Computed values

According to HSE03, Ga2AlAs3 [I-4m2] has a theoretical energy gap of 1.60 eV. At the DFT-HSE06 level, LiAlI4 [I-4] ((100) plane strained biaxially by -1.5%, remaining dimensions unchanged) shows a theoretical energy gap of 4.78 eV. According to DFT-r2SCAN, Ir2Ru [Immm] has a theoretical energy gap of 0.00 eV. At the RS-DDH level, ordered GaSe0.5S0.5 [P2/m] shows a theoretical energy gap of 2.30 eV. At the DFT-HSE06 level, ordered ZnSe0.5Te0.5 [R-3m] shows a theoretical energy gap of 0.00 eV. Measurements on ZnSe0.5Te0.5 (alloy, F-43m) find a band gap of 2.12 eV. According to M11, YCs2BiSeS3 [Pm] has a theoretical energy gap of 6.90 eV. According to DD-r²SCANH, MoSTe [Cm] (-3% uniaxial strain along [010]) has a theoretical energy gap of 1.22 eV. At the DFT-HSE06 level, SnGe7Si4 [P1] shows a theoretical energy gap of 0.88 eV. At the r²SCAN+rVV10 level, LaPbS2Cl [P21/m] shows a theoretical energy gap of 1.91 eV. According to HISS, Na2HgSiS4 [I-42m] (uniaxial [110] strain of -4.5%) has a theoretical energy gap of 2.87 eV. According to SCAN+rVV10, Zr3Ga [Pmmn] has a theoretical energy gap of 0.00 eV. According to DFT-PBEsol, AgAlTe2 [I-42d] (uniaxial [110] strain of -0.8%) has a theoretical energy gap of 1.11 eV. Experiment gives unstrained AgAlTe2 (chalcopyrite, I-42d) a band gap of 2.27 eV (direct).